Calculated properties

Within HSEsol, a (110)-oriented ZnRh₅Fe₄ surface (P4/mmm, tetragonal) (4.2 Å thick film) is found to have a vacuum work function of 4.62 eV.
a (100)-oriented NiIrY₂ surface (P2₁/m, monoclinic) (10.4 Å thick film) was studied in optPBE-vdW, where its N(E) within ~0.2 eV of EF equals 0.574 states/eV per atom.
Within rev-vdW-DF2, a tin-for-antimony substitution (SnSb) in Zn₂ScSbO₆ (R3, rhombohedral) (sublattice concentration 1/4) is found to have a computed largest gap near EF of 2.683 eV and a computed gap between the highest occupied and lowest unoccupied levels of 0.000 eV.
a (100)-oriented AgAuPdCa surface (I4̄m2, tetragonal) (8.3 Å thick film) was studied in HISS (remark: doubtful: it includes the strain energy of another functional's geometry), where its surface energy equals 0.82 J/m2.
Within GGA-PBEsol, a platinum-for-gold substitution (PtAu) (next to 10 Au and 2 Cr) in Au₈Cr (I4/mmm, tetragonal) (sublattice concentration 1/24) is found to have a substitutional energy of -0.10 eV.
MnErO₃ (Pnma, orthorhombic) was studied in HSE12s, where its largest local magnetic moment (spin contribution) equals 3.400 Bohr magnetons.
a (112̄0)-oriented IrMgRbCl₆ surface (P312, trigonal) (12.5 Å thick film) was studied in HSEsol+SOC, where its computed Eg equals 2.35 eV.
Within HSE, Ga₂GeO₅ (Cmcm, orthorhombic) is found to have a computed Eg of 4.49 eV.
a (100)-oriented VTi₂O₆ surface (Pnnm, orthorhombic) (7.0 Å thick film) was studied in HSE, where its ionization potential (IP) equals 7.13 eV.
GaIn₃Te₃Se (Pm, monoclinic) was studied in r²SCAN+D3(BJ), where its formation energy per atom equals -0.46 eV atom⁻¹.
A gold-for-tin substitution (AuSn) in Sn₂PbSe₂Te (P2₁, monoclinic) (sublattice concentration 1/8) was studied in r²SCAN, where its unit-cell edge length a equals 6.429 Å, its b equals 6.404 Å, its c-axis length equals 9.852 Å, its mean dopant-site bond length (CN = 6) equals 3.118 Å and its change in cell volume per atom equals -1.360 %.
Within HSE, neutral antisite phosphorus on the copper sublattice (PCu) in Cu₄ScP₂ (P4₂/mnm, tetragonal) (28-atom simulation cell, with respect to the elemental phases) (remark: doubtful: it includes the strain energy of another functional's geometry) is found to have a ΔEf of 2.03 eV.
Within r²SCAN, a silicon-for-aluminum substitution (SiAl) (next to 11 Al and 1 Ni) in Al₈Ni (I4/mmm, tetragonal) (sublattice concentration 1/24) (remark: doubtful) is found to have a substitutional energy of 0.45 eV.
Within HSE06+D3, an atomically thin sheet of GaInSeTe (P3m1, trigonal) (1 monolayer) (remark: doubtful) is found to have an E_vac − E_CBM of 4.54 eV.
Within GGA-PBEsol, a neutral ruthenium vacancy defect (VRu) (site 3 of 4) in Ru₉WTa₂ (P4/mmm, tetragonal) (48-atom simulation cell, with respect to the elemental phases) is found to have a ΔEf of 2.74 eV.
Cu₂PtFe (I4̄m2, tetragonal) was studied in EAM (force field), where its lowest q = 0 optical phonon frequency ν_opt (minus sign if imaginary) equals 146.1 cm⁻¹.